First-principles data

At the harmonic transition-state theory on r2SCAN+rVV10//rev-vdW-DF2 level, the reaction Ru(EtCp)(dmpd)* + O* → Ru(dmpd)* + cyclo[C(CH2CH3)(O)CHCHCHCH]* on Ru(0001) precovered with 5.0 O per nm² (1.59 nm² cell, dmpd: 2,4-dimethylpentadienyl) (remark: the same calculation in rev-vdW-DF2 missed its lab check on clean surfaces' barriers; a lower path, on which other bonds change too, may exist; DFT didn't follow the whole path; may be too fast, as any rise to the separated fragments isn't counted) shows a log10 of the forward rate constant in s⁻¹ (200 °C, per site at unit coverages) of -9.0, a log10 of the forward rate constant in s⁻¹ (300 °C, per site at unit coverages) of -5.1 and a log10 of the forward rate constant in s⁻¹ (400 °C, per site at unit coverages) of -2.4.